First-principles data

- Cu<sub>2</sub>ZnS<sub>3</sub> (copper zinc sulfide) [Cc]: r2SCAN formation energy from the elements -0.47 eV atom⁻¹
- Cs<sub>4</sub>BiZnInTe<sub>3</sub> [Pma2]: HSE06 computed minimum direct band gap 1.67 eV, computed E<sub>g</sub> (with SOC) 1.42 eV, calculated density 4.67 g cm⁻³, decomposition energy ΔE<sub>d</sub> (compound minus competing phases) 15 meV atom⁻¹
- RhO<sub>2</sub> (rhodium oxide) [I4/m]: r²SCAN+rVV10 highest plasma frequency ω<sub>p</sub> in any direction 1.43 eV, ratio of the largest to the intermediate principal plasma frequency 1.8
- CdSb<sub>2</sub> (cadmium antimonide) [I4<sub>1</sub>22]: r2SCAN calculated density 6.11 g cm⁻³, decomposition energy ΔE<sub>d</sub> (compound minus competing phases) 8 meV atom⁻¹, cohesive energy of the solid 2.11 eV atom⁻¹